DFT results

trigonal PdIrBaO6 (P312), neutral H interstitial, 27-atom cell, from the pure elements; r2SCAN-L (remark: doubtful: it includes the strain energy of another functional's geometry); defect formation enthalpy ΔH_f -1.10 eV
rhombohedral GaTi2C (R-3m), (11-20) facet, 7.6 Å film; r2SCAN+SOC; calculated bandgap 0.00 eV
ordered ScSbS0.5Te2.5, 2D sheet; optB88-vdW (remark: doubtful); EA 4.42 eV
rhombohedral NiRu3La2 (R-3m), neutral Ru on the La site, 24-atom cell; GGA-PBEsol; electronic density of states near the Fermi level (within about 0.4 eV) 1.123 states/eV per atom
orthorhombic Ga2RuCa (Pnma), (010) facet, 10.2 Å film; GGA-PBEsol; electronic density of states near the Fermi level (within about 0.2 eV) 0.524 states/eV per atom
tetragonal ZnCuLa4 (P4/mmm), Cd-on-Cu substitution, 1 in 4; optB88-vdW (remark: doubtful: it includes the strain energy of another functional's geometry); energy of substitution -0.46 eV
monoclinic ordered CaRhSn0.5Si0.5N (P21/m); PET-OMAD-S (machine-learned potential); Debye temperature derived from elastic moduli 321.6 K
La2CoCuO6 (R-3); GGA-PBEsol; formation energy -2.22 eV/atom
ZnInPS (R3m), (11-20) surface, 8.0 Å film; GGA-PBEsol; specific surface energy 0.53 J m⁻²
orthorhombic Y2MgO4 (Imma); HSE; calculated largest E_g near the Fermi energy 5.212 eV; calculated HOMO-LUMO energy gap ΔE_HL 5.212 eV
orthorhombic ordered LaGa0.5Al2.5 (Amm2), (010) facet, 6.6 Å film; r²SCAN; specific surface energy 1.23 J m⁻²
Co2Ir2Ru, (0001)-oriented film, about 10 Å thick (on the ordered crystal's own axes); r²SCAN (remark: doubtful: the cell isn't fully relaxed); work function φ 5.52 eV
tetragonal ZnPt3V2 (P4/mmm); MACE-MPA-0 (machine-learned potential); formation energy -0.57 eV/atom
tetragonal V3B2 (P4/mbm), Te-on-B substitution, 1 in 12; AM05; electronic density of states near the Fermi level (within about 0.4 eV) 0.434 states/eV per atom
trigonal ordered W0.5Mo0.5CuAl4 (P312), neutral B interstitial, 36-atom cell, from the pure elements; r2SCAN+SOC (remark: doubtful: it includes the strain energy of another functional's geometry); defect formation enthalpy ΔH_f 0.49 eV
monoclinic ordered Cd0.8Zn0.2S0.6Se0.4 (Cm), (010) facet, 6.2 Å film; HSE; specific surface energy 0.38 J m⁻²
tetragonal AgLaMgCa (P4mm), (110) facet, 10.6 Å film; r2SCAN+SOC; specific surface energy 0.76 J m⁻²
rhombohedral HfSn2SiO6 (R3), 2D sheet, 3 layers; rVV10 (remark: doubtful); EA 2.62 eV
tetragonal Sn2Zn2Ca (I4/mmm), (100) facet, 4.5 Å film; GGA-PBEsol; specific surface energy 0.59 J m⁻²
monoclinic W2Ti2C3 (C2/m), (001) facet, 15.4 Å film; GGA-PBEsol; calculated bandgap 0.00 eV
CN (Pnnm), As substituting for C, 1 in 16; MVS; net spin magnetization integrated over the cell 0.998 Bohr magnetons; largest local spin magnetic moment μ_spin 0.218 Bohr magnetons
Ta2NiPd11Al2 (I4/mmm); PET-OMat-S (machine-learned potential); modulus of rigidity (Hill average) 79.78 GPa; Hill-averaged Young's modulus 207.8 GPa; highest Gamma-point phonon wavenumber of the calculated cell 233.0 cm^-1; ΔH_mix relative to TaPd6Al (P4/mmm) and TaNi6Al (P4/mmm) 3.668 meV per atom; Poisson's ratio (Hill) 0.302; longitudinal sound speed in the polycrystalline material 4.964 km/s
YAsO (Imm2), (100) surface, 7.8 Å film; HSE; electronic density of states near the Fermi level (within about 0.2 eV) 0.131 states/eV per atom
trigonal AlRuSrO6 (P312), (11-20) facet, 10.0 Å film; GGA-PBEsol; average nearest-neighbor distance ⟨d_NN⟩ 1.889 angstrom; height difference between the highest and lowest nuclei in the film 10.77 angstrom; shortest interatomic contact 1.666 angstrom
rhombohedral CrB2 (R-3m), (11-20) facet, 8.7 Å film; GGA-PBEsol; specific surface energy 3.67 J m⁻²
tetragonal Mo4W5Nb (P4/mmm), (110) facet, 8.9 Å film; HISS (remark: doubtful); electronic density of states near the Fermi level (within about 0.2 eV) 0.544 states/eV per atom
trigonal Mg2CaS3 (P-3m1), (11-20) facet, 9.4 Å film; DFT-LDA; E_vac − E_VBM 4.91 eV
Tl2TeCl2Br4 (C2/m); HSE; a 12.96 angstrom; lattice parameter b 7.642 angstrom; cell length c 7.733 angstrom; D_calc 4.976 g cm⁻³; average nearest-neighbor distance ⟨d_NN⟩ 2.788 angstrom; angle between the a and c axes of the conventional cell 126.1 degrees
orthorhombic BiNi2ZrSc4 (Fmmm), Mg-on-Bi substitution, 1 in 4; mBEEF (remark: doubtful: it includes the strain energy of another functional's geometry); energy of substitution 2.21 eV
monoclinic ordered Sr0.5Ca0.5SnTe2 (P2/m), neutral Sn-site vacancy (site 1 of 2), 32-atom cell, from the pure elements; DFT-LDA (remark: doubtful: it includes the strain energy of another functional's geometry); defect formation enthalpy ΔH_f 2.23 eV
monoclinic ordered Sr0.75Ca0.25ZrN2 (C2/m); GGA-PBEsol; electronic density of states near the Fermi level (within about 0.4 eV) 0.206 states/eV per atom
rhombohedral ordered Hf0.75Ti0.25S2 (R-3m), 2D sheet, 1 layer; r2SCAN+D3(BJ); calculated direct gap E_g,dir 1.053 eV